DFT results

crystal, space group, functional, remark, "E_mix (ref. Ba2ZnAsBi and Ba2ZnPBi, both Ima2) [meV per atom]"
monoclinic Ba4Zn2AsPBi2, "Cm, No. 8", PBE+D3, doubtful: it includes the strain energy of another functional's geometry, -0.256